r2SCAN+rVV10 with HSE06 band edges run on orthorhombic ordered Mg0.75Hg0.25Se in Pmn2_1, #31, Se-on-Hg antisite defect, growth conditions giving the lowest defect formation energy finished: defect formation energy with EF halfway between the VBM and CBM = 1.62 eV